| Compound | Space group | System | Method | Remark | Result |
|---|---|---|---|---|---|
| vitreous GeSe2 | - | one HF molecule, most favorable site in one cell, center to nearest glass atom 3.03 Å before insertion, shortest contact after insertion 2.18 Å for H–Se | r2SCAN on r2SCAN+rVV10 geometries | not checked against measurements; a learned potential made the glass | incorporation energy E_inc (free-gas reference, negative means bound) -0.43 eV |
| La substituting for Ta in a stack of amorphous SiO2 sandwiched between TaN(001) electrodes, with 4.0 nm⁻² of excess O | - | outermost electrode layer at interface 1, site coordinated by 5 N + 1 O, 8.0×10¹³ cm⁻² | PBEsol | one site in one model; includes another atom's leaving its site; only its sign was checked against measurements | change in n-type Schottky barrier height, ΔSBH_n (positive with rising EWF) -0.02 eV |
| La2O3(0001) (hexagonal, hydroxylated, 10.0 OH/nm²) | - | O atom (in C3H7AlO; bonded to C and Al) of the adsorbed product of the step O-H* + O-AlMe(OiPr)* → (O)2Al(OiPr)* + CH4 (earlier: AlMe2(OiPr) monomer binds at O-H and loses Me as CH4), coverage = 0.83/nm2 | PBEsol ΔSCF on r2SCAN+rVV10 geometries | its lab check passed, but had no case like this; one of several forms of this termination; the surface is metastable, as it has a lower form; the substrate's O line converged slowly; the product may have lower forms; a little less sure, as it converged slowly | O 1s binding energy shift relative to the substrate peak 2.71 eV |
| amorphous In-Ga-Zn oxide (In:Ga:Zn = 1:3:6) | - | O atom (bonded to 1 In, 2 Ga and 1 Zn; to 1 In, 1 Ga and 2 Zn without the defect; 3.83 Å from the defect) at interstitial H (charge -1; as a hydroxyl; nearest metals Zn at 2.3 Å, Zn at 2.3 Å, Zn at 2.6 Å, Zn at 2.7 Å and In at 2.8 Å) | r2SCAN | such values missed their lab check; a learned potential made the glass; metals trap two of the electrons, and in HSE06 such forms are almost never as stable as charge +1 | ¹⁷O QCC (C_Q) -2.87 MHz; electric-field-gradient (EFG) asymmetry η 0.82 |
| amorphous multicomponent oxide with In, Ga and Zn cations in a mole ratio of 2:1:3 | - | O atom (bonded to 1 In and 3 Zn; to 2 In and 2 Zn without the defect; 3.09 Å from the defect) at an O vacancy (charge 0; the missing O was bonded to 1 Ga and 3 Zn; nearest metals Ga at 1.6 Å, Zn at 1.7 Å, Zn at 1.9 Å, Zn at 2.4 Å and Zn at 3.4 Å) | r2SCAN | not checked against measurements; a learned potential made the glass; with the core hole its sign may differ | initial-state oxygen 1s core-electron binding energy minus its mean value in the film without defects -0.15 eV; defect-induced initial-state shift in the O 1s binding energy of the same atom -0.24 eV |
| the second intermediate in the aqueous cleavage of the Si-O bond of SiF3-OHf(OH)3 (a cluster model of a silicate of Hf) by water (helped by H3PO4) | - | 3 further explicit waters, etchant at 1 mol/L, associative path; at this point: adduct | ωB97M-V/SMD//B3LYP-D4 | - | Si–O(leaving group) Wiberg bond index 0.62; IAO charge on the central Si atom 2.01 e; leaving-oxygen IAO charge -0.85 e |
| C11b MoSi2 with Cu substituted on Si sites at the (114)[1-10] symmetric tilt grain boundary | - | one solute per 0.81 nm² of boundary area | r2SCAN | not checked against measurements; the host has moments that may be an artifact; the fracture surfaces are metastable | change in ideal work of separation per segregant atom, Rice-Wang thermodynamic model, segregant at its most favourable site on either fracture surface (negative if embrittling) 0.74 eV; W_sep(segregated) − W_sep(clean), solute at the lowest-energy site on either fracture surface 0.15 J/m²; FS segregation energy of the solute from a substitutional site in bulk MoSi2, minimum-energy site on either fracture surface (negative = bound) -0.59 eV |
| short-circuited TiN(111)/Hf0.5Zr0.5O2(001)/TiN(111) capacitor with a polar Pca2_1 film and Ti-terminated electrodes | - | monodomain ordered-alloy film 8 cation layers thick, rock-salt TiN strained into registry with it, atomically sharp interfaces, cubic fluorite taken as zero polarization, O added to the top interface at 1/6 per outermost cation, Pup state (toward the top electrode) | TASK on r2SCAN+rVV10 geometries | the same calculation in HSE06 missed its lab check; sensitive to spin | n-type Schottky barrier with polarisation pointing towards the interface 0.90 eV |
| monoclinic ZrO2 | P21/c | Mg on Zr's site next to Nb on Zr's site, charge -2, spin 1/2, about C1 symmetry, nucleus: Zr with 7 O at 2.06 to 2.28 Å, 3.44 Å from the atom with the most spin | DD-PBE0 on HSE06 geometries | - | local spin population from Voronoi analysis 0.008 electrons |
| ZrSiO4 (zirconium orthosilicate) | I41/amd | fluorine atom occupying an oxygen lattice site adjacent to hydrogen in an interstitial position, charge 0, C1 symmetry, local vibrational mode: the highest of 4, mainly a stretch of Si-H | HSE06 at r2SCAN's lattice | - | harmonic vibrational wavenumber 2378 cm-1 |
| monoclinic HfO2 | P21/c | Sn on Hf's site next to Zr on Hf's site, charge 0 | r2SCAN | - | atoms-in-molecules (AIM) charge of one oxygen atom 0.7 Å from the defect's center -1.29 e; atoms-in-molecules (AIM) charge of one oxygen atom 2.3 Å from the defect's center -1.30 e; Bader charge of one O atom 2.4 Å from the defect center (lower value of the 2 types at that distance) -1.36 e; Bader charge on a single O atom at 2.4 Å from the defect centre, the higher of 2 distinct values there -1.29 e; atoms-in-molecules (AIM) charge of one hafnium atom 2.8 Å from the defect's center 2.65 e; Bader charge of one O atom 2.9 Å from the defect center (lower value of the 2 types at that distance) -1.36 e |
| zinc blende gallium(III) arsenide | F-43m | gallium on the arsenic site adjacent to gallium on the arsenic site, charge 0, spin 1, about Cs symmetry, nucleus: Ga with 3 As at 2.44 to 2.45 Å and 1 Ga at 2.57 Å, 2.57 Å from the atom with the most spin, mean of 2 alike | PBEsol on HSE06 geometries | the ground state is unsure; not a gapped ground state in this method | local spin population from Voronoi analysis 0.173 electrons |
| hydrogen-passivated Si(100)-2×1 surface with one H bonded to each dimer Si atom | - | reaction Si-H* + InMe2(dmp) → Si-InMe(dmp)* + CH4 (ligand exchange on a hydrogen-ended surface; dmp = 3-dimethylaminopropyl), simulation cell of area 1.18 nm² | transition-state theory on HSE06-D3(BJ)//r2SCAN+rVV10 with a ωB97M-V cluster correction | not checked against measurements | log10(k/s⁻¹) from the adsorbed state at 100 °C -8.2; log10(k/s⁻¹) from the adsorbed state at 200 °C -3.7; log10(k/s⁻¹) from the adsorbed state at 300 °C -0.8; log10(k/s⁻¹) from the adsorbed state at 400 °C 1.2 |
| Au (gold) | Fm-3m | Ga substituting for Au at the (111) coherent twin boundary, relative to the bulk site | RPBE on rescaled r2SCAN geometries (VASP) | not checked against measurements | relative energy of the site with local hexagonal stacking at a distance of 0.0 Å from the middle of the fault -0.023 eV; segregation energy in a cubic-stacked layer 2.4 Å from the fault centre -0.013 eV |
| Mn_1 on Ta(110) | - | without surface reaction | RPBE | the same calculation in r2SCAN+rVV10 missed its lab check | adatom binding energy Eb, free-atom reference (positive = bound) 3.01 eV |
| SiO2 on the basal planes of 4H-SiC | - | Si atom (bonded to 4 C at 1.81 to 1.90 Å; bonded to the added C; 5.8 Å into the 4H-SiC from the interface at the Si face (0001) of 4H-SiC) at interstitial C (charge -2; 6.6 Å into the 4H-SiC from the interface at the Si face (0001) of 4H-SiC) in a stack | HSE06 ΔSCF | atoms' shifts narrowly missed their lab check; one small model of the interface; the frozen core made Si's shifts 12% too large in test molecules | Si 2p BE shift (reference: mean peak position inside defect-free 4H-SiC) -1.11 eV |
| amorphous In-Zn oxide (In:Zn = 1:1) | - | O atom (neighbours In at 2.09 Å (which has 5 O), Zn at 2.11 Å (5 O), In at 2.12 Å (5 O), In at 2.19 Å (6 O)), defect-free, quenched sample 6, 1 eV broadening, energy scale calibrated to ZnO's measured peak | r2SCAN with a full core hole | such values missed their lab check; a learned potential made the glass | E_onset (O K-edge, σ = 0.25 Mb) 531.97 eV; spectral centroid Ec of the oxygen K-edge absorption in the range 528 to 548 eV 538.34 eV; oxygen K-edge absorption peak energy (1st of 2 peaks) 534.6 eV; energy position of oxygen K-edge XANES peak 2 of 2 539.6 eV |
| short-circuited V/KNbO3/V heterostructure (tetragonal P4mm film, all layers (001)-oriented) | - | 16 cation planes thick, ending in NbO2 below and KO above, bcc V strained to fit the film, abrupt single-domain model, polarized away from the top interface | PBEsol on r2SCAN+rVV10 geometries | the same calculation in HSE06 missed its lab check; the electrode is strained by up to 5.8%; sensitive to the k-mesh; carriers spilled into the film in r2SCAN+rVV10, so barriers and fields reflect a pinned band edge, not the interface | electron barrier height for polarization directed away from the interface -0.41 eV; n-type Schottky barrier with polarisation pointing towards the interface -0.26 eV; hole barrier Φh at the interface with negative bound polarization charge 1.96 eV; hole barrier height for polarization directed toward the interface 1.81 eV |
| hydroxylated rutile SnO2(110) (OH_t 4.7 nm⁻², OH_br 4.7 nm⁻²) | - | In atom (in CH3In; bonded to C, and to 4 O of the surface) of the adsorbed product of the step O-H* + O-InMe2* → (O)2InMe* + CH4 (earlier: InMe3 binds at O-H and loses Me as CH4), coverage = 0.78/nm2 | r2SCAN+rVV10 | the product may have lower forms | bonded In–C distance 2.14 angstrom; minimum In–O bond distance to the substrate 2.23 angstrom; max. In-O bond length (adsorbate-substrate) 2.30 angstrom; height h above the top non-H atom of the adsorbate-free slab 0.5 angstrom |
| the aqueous conversion of [MoO(C2O4)(OH)(H2O)2] (distorted octahedral, doublet, ligand bound by 2 carboxyl O) to [MoO(C2O4)(OH)(H2O)] (trigonal bipyramidal, doublet, ligand bound by 2 carboxyl O) | - | balanced by liquid water; ligand, in any protonation state: oxalate | LC-ωPBE-D3(BJ)/SMD//B3LYP-D4 with no outer waters | not checked against measurements | standard Gibbs energy difference (products − reactants) at 25 °C 5.7 kJ/mol |
| the gas-phase dissociation SbH2(OSiMe3)⁻ → SbH(OSiMe3) + H⁻ | - | - | ωB97M-V//ωB97X-D3(BJ) | not checked against measurements | 0 K dissociation energy 2.24 eV |
| gas-phase reaction SiHCl3 + CH3C(O)OH → SiCl3OC(CH3)(O) + H2 | - | - | ωB97M-V//ωB97X-D3(BJ) | this method missed its lab check on activation energies | activation enthalpy at 298 K relative to the separated reactants on the singlet surface 80.0 kJ/mol |
| reaction Al(N(CH3)2)3* → Al(N(CH3)2)2* + N(CH3)2* on Al/Ni-terminated NiAl(110) precovered with 3.0 (EtCp) per nm² | - | A = 1.64 nm² | optB88-vdW//rev-vdW-DF2 | the same calculation in rev-vdW-DF2 missed its lab check on clean surfaces' barriers; the layer rearranges into a higher form than its reference, and a lower one may exist | transition-state energy relative to the gas-phase reactant 1.03 eV |
| amorphous-phase Ga2O3 | - | Ga atom (bonded to 5 O; 2.81 Å from the defect) at interstitial H (charge -1; as a hydroxyl; nearest metals Ga at 2.4 Å, Ga at 2.5 Å, Ga at 2.7 Å, Ga at 2.7 Å and Ga at 2.8 Å) | r2SCAN | not checked against measurements; a learned potential made the glass; metals trap two of the electrons; without the cell's charged background, about 0.2 eV higher per unit of positive charge; with the core hole its sign may differ | initial-state gallium 1s core-electron binding energy minus its mean value in the film without defects -0.05 eV; defect-induced initial-state shift in the Ga 1s binding energy of the same atom 0.07 eV |